DFT results

* amorphous SiO₂ functionalized with Si-CH₃ at 4.1 groups per nm², etch step (*O)2Si(CH3)2 + H2O(g) → (*O)Si(CH3)2(OH) + *OH (H2O breaking the Si-O back bond), Si center, neighbors before reaction O (1.64 Å), O (1.65 Å), C (1.84 Å) and C (1.85 Å), scission of the 1.64 Å bond, 1.45 nm² cell: HSE06-D3(BJ)//r²SCAN+rVV10 with a ωB97M-V cluster correction (remark: not checked against measurements; one patch of a glass that a learned potential made; one site of one small amorphous model) energy change on adsorption of the intact reactant (negative if bound) -0.40 eV
* O interstitial defect in amorphous InGaZnO₄, at a site where it rests at charge 0 as a peroxide ion, with O bonded to In at 2.22 Å, and O bonded to Ga at 1.92 Å, Ga at 2.08 Å, In at 2.39 Å: HSE06 (relaxed in HSE06) (remark: a learned potential made the glass; not checked against measurements, and a related check on crystals missed; one site in one model; includes a lasting rearrangement of the glass) effective two-electron correlation energy (U_eff) -0.25 eV